{"compound": "monoclinic C16H8F2N2O2", "space_group": "P21/c, monoclinic", "method": "r2SCAN+rVV10", "number of 2p electrons per carbon atom in filled states": 2.5, "mean energy of the filled carbon 2p states measured from the valence band edge [eV]": -5.77, "number of 1s electrons per hydrogen atom in filled states": 0.6, "mean energy of the filled hydrogen 1s states measured from the valence band edge [eV]": -7.12, "number of 2p electrons per oxygen atom in filled states": 4.6, "mean energy of the filled oxygen 2p states measured from the valence band edge [eV]": -4.28}
{"compound": "orthorhombic LaBiO3", "space_group": "Pnma, orthorhombic", "method": "r2SCAN", "number of 6p electrons per bismuth atom in filled states": 1.4, "mean energy of the filled bismuth 6p states measured from the valence band edge [eV]": -3.47, "number of 2p electrons per oxygen atom in filled states": 4.9, "mean energy of the filled oxygen 2p states measured from the valence band edge [eV]": -2.33}
{"compound": "tetragonal Y5Rh3", "space_group": "P4/ncc, tetragonal", "method": "r2SCAN", "number of 4d electrons per yttrium atom in filled states": 1.9, "Y 4d-band center vs. EF (occupied states) [eV]": -2.14, "number of 4d electrons per rhodium atom in filled states": 8.5, "Rh 4d-band center vs. EF (occupied states) [eV]": -2.60}
{"compound": "orthorhombic Fe8Ge2B3", "space_group": "Pmmn, orthorhombic", "method": "r2SCAN", "number of 3d electrons per iron atom in filled states": 6.8, "Fe 3d-band center vs. EF (occupied states) [eV]": -2.94, "number of 4s electrons per germanium atom in filled states": 1.4, "Ge 4s-band center vs. EF (occupied states) [eV]": -10.04, "number of 4p electrons per germanium atom in filled states": 3.2, "Ge 4p-band center vs. EF (occupied states) [eV]": -4.60}
{"compound": "SrRhCuAs2", "space_group": "I-4m2", "method": "r2SCAN", "number of 4d electrons per rhodium atom in filled states": 8.4, "Rh 4d-band center vs. EF (occupied states) [eV]": -2.69, "number of 3d electrons per copper atom in filled states": 9.7, "Cu 3d-band center vs. EF (occupied states) [eV]": -3.26, "number of 4s electrons per arsenic atom in filled states": 1.7, "As 4s-band center vs. EF (occupied states) [eV]": -11.58}
{"compound": "rhombohedral KInAl2Cl8", "space_group": "R-3, rhombohedral", "method": "r2SCAN+rVV10", "number of 3p electrons per potassium atom in filled states": 6.0, "mean energy of the filled potassium 3p states measured from the valence band edge [eV]": -12.07, "number of 5s electrons per indium atom in filled states": 2.0, "mean energy of the filled indium 5s states measured from the valence band edge [eV]": -1.35, "number of 5p electrons per indium atom in filled states": 0.6, "number of 3p electrons per aluminum atom in filled states": 1.5}
{"compound": "hexagonal SmZnTl", "space_group": "P63/mmc, hexagonal", "method": "r2SCAN", "number of 5d electrons per samarium atom in filled states": 2.3, "Sm 5d-band center vs. EF (occupied states) [eV]": -1.96, "number of 3d electrons per zinc atom in filled states": 10, "Zn 3d-band center vs. EF (occupied states) [eV]": -7.45, "number of 6s electrons per thallium atom in filled states": 1.4, "Tl 6s-band center vs. EF (occupied states) [eV]": -7.21}
{"compound": "orthorhombic Nb3O2Cl5", "space_group": "Pnnm, orthorhombic", "method": "r2SCAN", "number of 4d electrons per niobium atom in filled states": 3.4, "mean energy of the filled niobium 4d states measured from the valence band edge [eV]": -2.98, "number of 2p electrons per oxygen atom in filled states": 4.8, "mean energy of the filled oxygen 2p states measured from the valence band edge [eV]": -4.95, "number of 3p electrons per chlorine atom in filled states": 5.3, "mean energy of the filled chlorine 3p states measured from the valence band edge [eV]": -4.45}